First-principles data

PET-MAD-S 1.6 (machine-learned potential) gives RbMo3Se3 (P63/m) an average volume per atom of 25 Å³ per atom.

r2SCAN+D3(BJ) predicts that Nb3S2 (I4/mmm) has an average volume per atom of 17 Å³ per atom.

r²SCAN predicts that ordered Mg0.5Hg0.5S (Cm) has a ΔH_f of -0.9 eV/atom.

r2SCAN+SOC gives neutral interstitial N in MoTa8 (I4/mmm) (supercell size: 27 atoms) (remark: doubtful) a N(E) within ~0.4 eV of E_F of 1.014 states/eV per atom.

HSE06 predicts that a neutral Ni-site vacancy in Cu2Ni (P-3m1) (supercell size: 27 atoms) (remark: doubtful) has a total spin magnetic moment of the cell of 5.709 μB.

LDA predicts that a substitutional Te impurity at the Hg site in wurtz-stannite Cu2HgSe4Si (1/4 substitution) (remark: doubtful: the moment doesn't fit the electron count, so bands are partly filled on this k-mesh) has a total spin magnetic moment of the cell of 0.927 μB and a largest single-site spin moment (m_max) of 0.307 μB.

LDA gives a slab cut parallel to the (100) plane of HfSiW (thickness t ≈ 10 Å) a N(E) within ~0.2 eV of E_F of 0.594 states/eV per atom.

HISS gives the (11-20) Ca2SnTe3 surface (P-3m1) (11.1 Å thick film) a calculated electronic band gap of 1.4 eV.